Computed values

Ti(NH3)F adsorbed on N/Ti-terminated TiN(100); r2SCAN+rVV10//rev-vdW-DF2 (remark: the same calculation in rev-vdW-DF2 missed its lab check); formation energy (against Ti(s), HF(g), NH3(g) and H2(g)): -1.93 eV
Al(CH3)Cp adsorbed on Al-terminated γ-TiAl(110); rev-vdW-DF2 (remark: this method missed its lab check); formation energy (against Al(s), CH4(g) and H2(g)): 5.26 eV
interstitial N$_2$ in amorphous In-Zn-O (In:Zn = 1:5), at a site beside a void where it rests at charge 0 as an N2 molecule, with N bonded to Zn at 2.46 Å, and N bonded to Zn at 2.18 Å, Fermi level at the conduction band minimum, against N2 gas; HSE06 (relaxed in HSE06) (remark: a learned potential made the glass; not checked against measurements; without dispersion; one site in one model; includes a lasting rearrangement of the glass); formation energy (charge 0): 1.94 eV
H_O in a-InZnO (In:Zn = 5:1), mean over 6 sites with 4 In around the site, Fermi level at the conduction band minimum, against ½O2 and ½H2; HSE06 hybrid DFT (remark: a learned potential made the glass; not checked against measurements); formation energy (charge +1): 2.54 eV